Calculated properties

crystal  case  functional  remark  result
porous organosilicate glass (SiCOH) with two methyl groups to three Si (modelled as Si27C18O45H54)  reaction Si-CH3 + HCl → Si-Cl + CH4 of one molecule with one Si-CH3 bond, at one 1.84 Å bond picked for a low transition state, with the attacked Si bonded to O at 1.61, O at 1.63, O at 1.63 and C at 1.84 Å, and the leaving C to 3 H and 1 Si at angles of 111°, 111° and 112° to the bond  transition-state theory on r²SCAN+rVV10  not checked against measurements; the glass is a bond-switching model; no tunnelling or back reaction  log10(A/s⁻¹) at 900 °C (ZPE term included in A) 11.8
α-cristobalite SiO2(101) with 4.9 single silanols per nm²  reaction O-H* + SiMe3(OMe) → O-SiMe2(OMe)* + CH4 (first ligand exchange), 1.63 nm² cell  transition-state theory on r²SCAN+rVV10  this method missed its lab check on barriers  base-10 logarithm of the rate constant (s⁻¹) at 100 °C, with the adsorbed state as the initial state -12.7; base-10 logarithm of the rate constant (s⁻¹) at 200 °C, with the adsorbed state as the initial state -7.5; base-10 logarithm of the rate constant (s⁻¹) at 300 °C, with the adsorbed state as the initial state -4.2; base-10 logarithm of the rate constant (s⁻¹) at 400 °C, with the adsorbed state as the initial state -1.8
B31 NiSi  Ga-for-Ni substitution adjacent to a Ni vacancy, in the energetically most favorable arrangement on its migration route  r2SCAN  a rival form or path lies close; not checked against measurements  algebraically smallest eigenvalue of Pij, the elastic dipole tensor (positive if the crystal expands) 0.3 eV; intermediate eigenvalue of the elastic dipole tensor (positive for lattice expansion) 2.6 eV; largest eigenvalue of the defect force-dipole tensor (positive when the defect expands the lattice) 6.5 eV
free-standing (001) slab of polar orthorhombic (Pca21) HfO2 with 6 cation layers  c as the polar axis, each termination takes up 2 H2O per cell of area 26 Å², terminations named for their as-cleaved polarity  PBEsol on r²SCAN+rVV10 geometries  not checked against measurements; the film left that phase as it relaxed, and what it became depends on the search  slab energy in excess of the bulk crystal and free H2O at 0 K, divided by the total area of both surfaces -0.316 J m-2; excess energy over the bulk monoclinic (P21/c) polymorph and free H2O molecules at 0 K -26.1 meV per cation